hydroxylated β-Ga2O3(010), with 5.8 terminal OH and 5.8 bridging OH per nm², surface Ga atom (bonded to 5 O, and to O of the adsorbate; 1.8 Å below the adsorbate-free surface's top heavy atom) beside the adsorbed product of the step O-H* + MoO2Cl2 → O-MoO2Cl* + HCl, coverage 0.73 per nm² by HSE06 ΔSCF on r2SCAN+rVV10 geometries (remark: its lab check passed, but had no case like this; the product may have lower forms) => binding energy offset of the gallium 2p3/2 photoemission peak from the substrate's own peak 0.02 eV
pristine GaN (10-10) facet, surface Ga atom (bonded to 3 N, and to S of the adsorbate; 0.1 Å above the adsorbate-free surface's top heavy atom) beside reacted EtSH (split into C2H5S (on Ga) and H (on N)), coverage 1.01 × 10¹⁴ cm⁻² by PBEsol ΔSCF on r2SCAN+rVV10 geometries (remark: its lab check passed, but had no case like this; other products may be lower) => binding energy offset of the gallium 2p3/2 photoemission peak from the substrate's own peak 0.25 eV
pristine RuAl (110) facet, Ga atom (in CH3Ga; bonded to C, and to 2 Ru of the surface) of reacted GaMe3 (split into CH3Ga (on Ru), CH3 (on Ru) and CH3 (on Al and Ru)), coverage 1.00 × 10¹⁴ cm⁻² by RPBE ΔSCF on r2SCAN+rVV10 geometries (remark: not checked against measurements; other products may be lower) => core-level Ga 2p3/2 binding-energy shift (relative to Ga bonded to 3 C in gaseous GaMe3, after adding the adsorbate-free surface's work function) -2.27 eV
OH-terminated amorphous InGaZnO<sub>4</sub> (6.9 OH nm⁻²), surface Ga atom (bonded to 4 O; 4.7 Å below the adsorbate-free surface's top heavy atom) beside intact adsorbed TaCl5, coverage 0.86 × 10¹⁴ cm⁻² by PBEsol ΔSCF on r2SCAN+rVV10 geometries (remark: its lab check passed, but had no case like this; one small patch, and a learned potential made the glass; the surface is metastable, as it has a lower form; at best metastable, as a reacted form is lower; a bond of the surface opens) => binding energy offset of the gallium 2p3/2 photoemission peak from the substrate's own peak -0.13 eV
pristine GaAs (110) facet, surface Ga atom (bonded to 3 As, and to C of the adsorbate; 0.1 Å below the adsorbate-free surface's top heavy atom) beside reacted GaMe3 (split into C2H6Ga (on As) and CH3 (on Ga)), coverage 0.74 × 10¹⁴ cm⁻² by HSE06 ΔSCF on r2SCAN+rVV10 geometries (remark: its lab check passed, but had no case like this; other products may be lower) => binding energy offset of the gallium 2p3/2 photoemission peak from the substrate's own peak -0.41 eV
OH-terminated amorphous SiO<sub>2</sub> (4.1 OH nm⁻²), Ga atom (bonded to 3 O of the surface) of the adsorbed product of the step O-H* + (O)2GaEt* → (O)3Ga* + C2H6 (earlier: GaEt3 binds at O-H and loses Et as C2H6, then the grafted group loses Et as C2H6 to another O-H), coverage 0.69 × 10¹⁴ cm⁻² by r2SCAN ΔSCF on r2SCAN+rVV10 geometries (remark: not checked against measurements; one small patch, and a learned potential made the glass; the surface is metastable, as it has a lower form; the product may have lower forms) => core-level Ga 2p3/2 binding-energy shift (relative to Ga bonded to 3 C in gaseous GaEt3) 2.50 eV, initial-state part of the Ga 2p3/2 shift (relative to Ga bonded to 3 C in gaseous GaEt3) 2.22 eV, final-state (screening) part of the Ga 2p3/2 shift (relative to Ga bonded to 3 C in gaseous GaEt3) 0.28 eV
bare m-HfO<sub>2</sub>(-111) surface, Ga atom (bonded to 3 C, and to O of the surface) of intact adsorbed GaMe3, coverage 0.76 × 10¹⁴ cm⁻² by HSE06 ΔSCF on r2SCAN+rVV10 geometries (remark: not checked against measurements) => Ga 2p3/2 BE shift vs. Ga with 3 C neighbors in gaseous Me3Ga -1.81 eV